ωB97M-V/C-PCM//B3LYP-D4 run on aqueous cleavage of the Ge-Ge bond of Ge(GeH3)(OH)2-GeH3 (a cluster model of germanium) by water (helped by ethylenediamine), 3 additional explicit water molecules, 1 M etchant, associative mechanism (remark: this method missed its lab check; in ωB97M-V/SMD it lies below a neighboring minimum, so is no barrier from that side) finished: Gibbs energy of the first transition state relative to the separated reactants (Ge-O forms and H transfer, 25 °C) = 53.1 kJ/mol
ωB97M-V/SMD//B3LYP-D4 run on the aqueous cleavage of the Ge-Si bond of GeH2(SiH3)-SiH3 (a cluster model of SiGe) by water (helped by F⁻), 3 further explicit waters, etchant at 1 mol/L, direct path with no adduct (remark: this method missed its lab check; no saddle was found, so a constrained structure stands in for it) finished: Gibbs energy of the first transition state relative to the separated reactants (Ge-O forms, Ge-Si breaks and H transfer, 25 °C) = 174.1 kJ/mol
LC-ωPBE-D3(BJ)/SMD//B3LYP-D4 run on H3PO4-mediated aqueous Si–N bond hydrolysis in the Si(OSiH3)(NH2)2-NHSiH3 cluster model of SiO_xN_y, 3 additional explicit water molecules, 1 M etchant, associative mechanism (remark: this method missed its lab check; no saddle was found, so a constrained structure stands in for it) finished: Gibbs energy of the first transition state relative to the separated reactants (Si-O forms, 25 °C) = 23.4 kJ/mol
r2SCAN-D4/SMD//B3LYP-D4 run on aqueous cleavage of the Si-O bond of Si(OSiH3)2(SiH3)-OSiH3 (a cluster model of silicon's native oxide) by acid hydrolysis with H3O⁺, 3 additional explicit water molecules, 1 M etchant, associative mechanism (remark: this method missed its lab check; in ωB97M-V/SMD it lies below a neighboring minimum, so is no barrier from that side; probably too high, as the hydronium must stay beside the bond) finished: Gibbs energy of the first transition state relative to the separated reactants (Si-O forms and H transfer, 25 °C) = 91.8 kJ/mol
r2SCAN-D4/SMD//B3LYP-D4 run on aqueous-phase In–O bond scission in the In2O3 cluster model In(OH)2(H2O)-OIn(OH)2(H2O) by HO2⁻ without O–O cleavage in the anion, 1 M etchant, 3 more waters treated explicitly, bond from the metal to the incoming group forms first (remark: this method missed its lab check; no saddle was found, so a constrained structure stands in for it; includes the metal's uptake of water; the metal may hold too few waters; forms with a further bridge, which can be much lower, were left out) finished: Gibbs energy of the first transition state relative to the separated reactants (In-O forms, 25 °C) = -59.6 kJ/mol
r2SCAN-D4/SMD//B3LYP-D4 run on cleavage by aqueous HCl of the Ti–N bond in a Ti(OH)3-NHTi(OH)3 cluster modeling the oxidized surface of titanium nitride, extra explicit H2O: 3, etchant: 1 mol/L, preassociated, pathway: metal binds incoming ligand first (remark: this method missed its lab check; in ωB97M-V/SMD it lies below a neighboring minimum, so is no barrier from that side; includes the metal's uptake of water; the metal may hold too few waters; forms with a further bridge, which can be much lower, were left out) finished: Gibbs energy of the first transition state relative to the separated reactants (Ti-Cl forms, 25 °C) = -42.6 kJ/mol
r2SCAN-D4/SMD//B3LYP-D4 run on Ge–H oxidation reaction of GeH(GeH3)(OH)-H (a model cluster for germanium) with the HO2⁻ ion in aqueous solution, 3 extra explicit H2O, [etchant] = 1 M, multistep oxidation pathway (remark: this method missed its lab check; no saddle was found, so a constrained structure stands in for it) finished: Gibbs energy of the first transition state relative to the separated reactants (Ge-O forms, 25 °C) = 24.0 kJ/mol
ωB97M-V/C-PCM//B3LYP-D4 run on aqueous etch step in which H2O breaks the Si-O bond of SiH3-OSiH3 (a cluster representing HSQ), microsolvated by 3 additional waters, in pure water, associative channel (remark: this method missed its lab check; in ωB97M-V/SMD it lies below a neighboring minimum, so is no barrier from that side) finished: Gibbs energy of the first transition state relative to the separated reactants (Si-O forms and 2 H transfers, 25 °C) = 95.3 kJ/mol, Gibbs energy of the second transition state relative to the separated reactants (Si-O breaks and 2 H transfers, 25 °C) = 94.4 kJ/mol
PBE0-D3(BJ)/SMD//B3LYP-D4 run on the aqueous cleavage of the Si-O bond of Si(OH)2-O in the ring Si(OH)2O(SiH2O)2 (a cluster model of strained SiO2) by acid hydrolysis with H3O⁺, 3 further explicit waters, etchant at 1 mol/L, associative path (remark: this method missed its lab check; in ωB97M-V/SMD it lies below a neighboring minimum, so is no barrier from that side; probably too high, as the hydronium must stay beside the bond) finished: Gibbs energy of the first transition state relative to the separated reactants (Si-O forms, 25 °C) = 71.5 kJ/mol, Gibbs energy of the second transition state relative to the separated reactants (H transfer, 25 °C) = 90.5 kJ/mol, Gibbs energy of the third transition state relative to the separated reactants (Si-O breaks and H transfer, 25 °C) = 92.4 kJ/mol
DLPNO-CCSD(T)/CBS//B3LYP-D4 plus ωB97M-V/SMD solvation run on the aqueous cleavage of the Si-N bond of SiF3-NH2 (a cluster model of silicon nitride) by F⁻, 3 further explicit waters, etchant at 1 mol/L, associative path (remark: this method missed its lab check; no saddle was found, so a constrained structure stands in for it; in ωB97M-V/SMD it lies below a neighboring minimum, so is no barrier from that side) finished: Gibbs energy of the first transition state relative to the separated reactants (Si-F forms, 25 °C) = 29.5 kJ/mol
PBE0-D3(BJ)/SMD//B3LYP-D4 run on aqueous Si-O scission with H2O2 as the etching species (no O-O cleavage, Si(OH)2F-OSiH3 cluster for SiO2), 3 additional explicit water molecules, 1 M etchant, associative mechanism (remark: this method missed its lab check; in ωB97M-V/SMD it lies below a neighboring minimum, so is no barrier from that side) finished: Gibbs energy of the first transition state relative to the separated reactants (Si-O forms and H transfer, 25 °C) = 46.9 kJ/mol
r2SCAN-D4/SMD//B3LYP-D4 run on the aqueous cleavage of the Si-H bond of Si(OSiH3)3-H (a cluster model of silicon's native oxide) by NH2O⁻, 3 further explicit waters, etchant at 1 mol/L, associative path (remark: this method missed its lab check; in ωB97M-V/SMD it lies below a neighboring minimum, so is no barrier from that side) finished: Gibbs energy of the first transition state relative to the separated reactants (Si-O forms, 25 °C) = 27.9 kJ/mol
PBE0-D3(BJ)/SMD//B3LYP-D4 run on hydrolytic cleavage of Si(OSiH3)2(CH3)-OSiH3 (model cluster for low-k SiOCH) at its Si–O bond with the aid of H3PO4 in aqueous medium, 3 additional explicit water molecules, 1 M etchant, associative mechanism (remark: this method missed its lab check; in ωB97M-V/SMD it lies below a neighboring minimum, so is no barrier from that side) finished: Gibbs energy of the first transition state relative to the separated reactants (Si-O forms and 2 H transfers, 25 °C) = 101.7 kJ/mol
PBE0-D3(BJ)/SMD//B3LYP-D4 run on aqueous cleavage of the Si-O bond of SiF3-OSi(CH3)3 (a cluster model of a silylated oxide or low-k film) by acid hydrolysis with H3O⁺, 3 additional explicit water molecules, 1 M etchant, associative mechanism (remark: this method missed its lab check; no saddle was found, so a constrained structure stands in for it) finished: Gibbs energy of the first transition state relative to the separated reactants (Si-O forms, 25 °C) = 55.7 kJ/mol
r2SCAN-D4/SMD//B3LYP-D4 run on the aqueous cleavage of the Si-Si bond of SiH-Si at a corner of a ten-atom cage cut from silicon and capped with H, as on a (111) face (a cluster model of silicon) by water, 3 further explicit waters, in pure water, associative path (remark: this method missed its lab check; in ωB97M-V/SMD it lies below a neighboring minimum, so is no barrier from that side) finished: Gibbs energy of the first transition state relative to the separated reactants (Si-O forms and 2 H transfers, 25 °C) = 103.4 kJ/mol, Gibbs energy of the third transition state relative to the separated reactants (2 H transfers, 25 °C) = 110.1 kJ/mol
LC-ωPBE-D3(BJ)/SMD//B3LYP-D4 run on aqueous cleavage of the Si-O bond of Si(CH2NH2)(OH)2-OSiH3 (a cluster model of a low-k film or a silane's monolayer) by acid hydrolysis with H3O⁺, 3 additional explicit water molecules, 1 M etchant, associative mechanism (remark: this method missed its lab check; in ωB97M-V/SMD it lies below a neighboring minimum, so is no barrier from that side) finished: Gibbs energy of the first transition state relative to the separated reactants (Si-O forms and 2 H transfers, 25 °C) = 3.4 kJ/mol, Gibbs energy of the second transition state relative to the separated reactants (Si-O breaks and H transfer, 25 °C) = 6.5 kJ/mol
PBE0-D3(BJ)/SMD//B3LYP-D4 run on the aqueous cleavage of the Zr-O bond of Zr(OH)3-OZr(OH)3 (a cluster model of ZrO2) by HO2⁻ (keeping its O-O bond), 3 further explicit waters, etchant at 1 mol/L, a path on which the metal first binds the new group (remark: this method missed its lab check; no saddle was found, so a constrained structure stands in for it; includes the metal's uptake of water; the metal may hold too few waters; forms with a further bridge, which can be much lower, were left out) finished: Gibbs energy of the first transition state relative to the separated reactants (Zr-O forms, 25 °C) = -54.1 kJ/mol
LC-ωPBE-D3(BJ)/SMD//B3LYP-D4 run on aqueous oxidation of the Si-H bond of Si(NH2)3-H (a cluster model of hydrogen-rich nitride or polysilazane) by peracetic acid, 3 extra explicit H2O, [etchant] = 1 M, multistep oxidation pathway (remark: this method missed its lab check; the vibrations don't confirm a saddle) finished: Gibbs energy of the first transition state relative to the separated reactants (Si-O forms, 25 °C) = 23.7 kJ/mol
PBE0-D3(BJ)/SMD//B3LYP-D4 run on the aqueous cleavage of the Si-N bond of SiF3-NHSiH3 (a cluster model of silicon nitride) by F⁻, 3 further explicit waters, etchant at 1 mol/L, associative path (remark: this method missed its lab check; in ωB97M-V/SMD it lies below a neighboring minimum, so is no barrier from that side; the vibrations don't confirm a saddle) finished: Gibbs energy of the first transition state relative to the separated reactants (Si-F forms, 25 °C) = 21.3 kJ/mol
PBE0-D3(BJ)/SMD//B3LYP-D4 run on Si–Si bond cleavage by water in the Si cluster model SiH2(OH)-SiH2OH in the aqueous phase, microsolvated by 3 additional waters, in pure water, associative channel (remark: this method missed its lab check; in ωB97M-V/SMD it lies below a neighboring minimum, so is no barrier from that side) finished: Gibbs energy of the first transition state relative to the separated reactants (Si-O forms and 2 H transfers, 25 °C) = 75.2 kJ/mol
ωB97M-V/SMD//B3LYP-D4 run on the aqueous cleavage of the Si-N bond of SiF3-N(SiH3)2 (a cluster model of silicon nitride) by OH⁻, 3 further explicit waters, etchant at 1 mol/L, associative path (remark: this method missed its lab check; no saddle was found, so a constrained structure stands in for it; in ωB97M-V/SMD it lies below a neighboring minimum, so is no barrier from that side) finished: Gibbs energy of the first transition state relative to the separated reactants (Si-O forms and H transfer, 25 °C) = 32.3 kJ/mol
ωB97M-V/C-PCM//B3LYP-D4 run on splitting of the Ge-Ge bond by HF under aqueous conditions in the GeF3-GeH3 cluster representing germanium, 3 additional explicit water molecules, 1 M etchant, associative mechanism (remark: this method missed its lab check; in ωB97M-V/SMD it lies below a neighboring minimum, so is no barrier from that side) finished: Gibbs energy of the first transition state relative to the separated reactants (Ge-F forms and H transfer, 25 °C) = 24.2 kJ/mol
PBE0-D3(BJ)/SMD//B3LYP-D4 run on acid hydrolysis of the Si–N bond in the silicon nitride cluster model Si(NH2)F2-NH2 by H3O⁺ in aqueous solution, 3 additional explicit water molecules, 1 M etchant, associative mechanism (remark: this method missed its lab check; no saddle was found, so a constrained structure stands in for it; in ωB97M-V/SMD it lies below a neighboring minimum, so is no barrier from that side) finished: Gibbs energy of the first transition state relative to the separated reactants (Si-O forms, 25 °C) = 25.4 kJ/mol
r2SCAN-D4/SMD//B3LYP-D4 run on Si-N bond breaking in silicon nitride (modeled by the cluster SiF3-N(SiH3)2) by H2O with assistance from F⁻ in aqueous solution, 3 additional explicit water molecules, 1 M etchant, associative mechanism (remark: this method missed its lab check; no saddle was found, so a constrained structure stands in for it; in ωB97M-V/SMD it lies below a neighboring minimum, so is no barrier from that side) finished: Gibbs energy of the first transition state relative to the separated reactants (Si-F forms, 25 °C) = 23.4 kJ/mol